{"formula": "SiCl₄* → SiCl₃* + Cl* on Br-precovered, Si-terminated tetragonal WSi₂(112) (6.4 Br/nm²)", "case": "periodic surface cell of 1.24 square nanometres", "xc": "harmonic transition-state theory on rev-vdW-DF2", "remark": "this method missed its lab check on clean surfaces' barriers; the layer has a lower arrangement that the search missed; the surface itself rearranges; counts from the reactant's rearranged layer; the top may be too high, as its layer is in a higher form than the reactant's; may be too fast, as any rise to the separated fragments isn't counted", "common logarithm of the reaction probability per surface collision from the gas phase at 300 °C, layer blocking not included": -17.8}
{"formula": "interstitial hydrogen in amorphous indium gallium magnesium oxide (In:Ga:Mg = 1:1:1)", "case": "O site avg., first neighbours = 1 In + 2 Ga + 1 Mg", "xc": "r2SCAN meta-GGA", "remark": "a learned potential made the glass; not checked against measurements", "ΔE relative to the O-site average, q = +1 [eV]": 0.21}
{"formula": "reaction NiCp(NO)* → Ni(NO)* + (Cp)* on Si-terminated NiSi2(111) precovered with 5.2 I per nm²", "case": "periodic surface cell of 1.15 square nanometres", "xc": "harmonic transition-state theory on r2SCAN+rVV10//rev-vdW-DF2", "remark": "the same calculation in rev-vdW-DF2 missed its lab check on clean surfaces' barriers; an adsorbed state may be short-lived; may be too fast, as any rise to the separated fragments isn't counted", "decadic logarithm of the forward rate coefficient in s⁻¹ at 200 °C": 4.8, "decadic logarithm of the forward rate coefficient in s⁻¹ at 300 °C": 6.3, "decadic logarithm of the forward rate coefficient in s⁻¹ at 400 °C": 7.3}
{"formula": "a-InGaZnO₄ at a low density of 5.24 g/cm³", "case": "In atom (neighbours O at 2.09, 2.10, 2.15, 2.18 and 2.22 Å; nearest metal Zn at 3.21 Å; 3.49 Å from the defect) at an O vacancy with one H 4.1 Å away (charge 0; as H on metal; the missing O was bonded to 2 In and 1 Zn; the metals nearest to the vacant site are In at 1.8 Å, In at 1.9 Å, Zn at 2.2 Å, Zn at 2.5 Å and In at 3.5 Å)", "xc": "r2SCAN meta-GGA", "remark": "a learned potential made the glass; this form is never the stable one in HSE06", "integrated s spin density within the atom's PAW sphere [electrons]": 0.002, "p-projected spin density integrated over the atomic PAW sphere [electrons]": 0.000, "spin-up minus spin-down d occupation in the atom's PAW sphere [electrons]": 0.000}